Simulation summary

When Cr substituting for Ti in corundum-type Ti2O3 (R-3c) (25% Cr) is calculated with r²SCAN+rVV10 (remark: doubtful: the cells may be in different spin or electronic states, so their differences needn't come from the stated change), the near-Fermi-level density of states (DOS, window half-width ≈ 0.4 eV) is 0.485 states/eV per atom.